DFT results

Crystal; System; Theory; Remark; Electron Schottky barrier height with polarization pointing away from the interface [eV]; φ_Bn at the interface where P points from the film into the electrode [eV]; Hole Schottky barrier height with polarization pointing away from the interface [eV]; Φ_p (P pointing toward the interface) [eV]
polar Pca2_1 Hf0.5Zr0.5O2(001) slab between the Ti faces of two TiN(111) electrodes shorted together; 8 cation planes thick, ordered alloy, rock-salt TiN strained to fit the film, abrupt single-domain model, polarization counted from cubic fluorite, with 1 O removed for each outermost cation at its top interface, polarized away from the top interface; spin-polarized r²SCAN+rVV10 on geometries relaxed without spin; "the same calculation in HSE06 missed its lab check; the film became distorted at an interface"; 1.07; 0.50; 3.51; 4.08
a shorted capacitor of polar (Pca21) Hf0.5Zr0.5O2 (001) between W(110) electrodes; 8 cation planes thick, ordered alloy, bcc W strained to fit the film, abrupt single-domain model, polarization counted from cubic fluorite, with 1/2 N added for each outermost cation at its top interface, polarized toward the top interface; LDA on r²SCAN+rVV10 geometries; the same calculation in HSE06 missed its lab check; 1.31; 1.53; 2.69; 2.47
short-circuited Pt(001)/BaTiO3(001)/Pt(001) capacitor with a tetragonal P4mm film; 9 cation planes thick, ending in TiO2, fcc Pt strained to fit the film, abrupt single-domain model, polarity named as it started; RPBE on r²SCAN+rVV10 geometries; "the same calculation in HSE06 missed its lab check; the film is so thin that its interfaces distort its middle; the film lost most of its polarization as it relaxed; carriers spilled into the film in r2SCAN+rVV10, so barriers and fields reflect a pinned band edge, not the interface"; -0.04; -0.09; 1.90; 1.95
CoSi2(110)/w-AlN(0001)/CoSi2(110) heterostructure under short-circuit boundary conditions; ferroelectric thickness 8 cation layers, mismatch strain applied to fluorite-phase CoSi2, abrupt junctions, one domain; LDA on r²SCAN+rVV10 geometries; the same calculation in HSE06 missed its lab check; 1.46; 2.46; 2.89; 1.89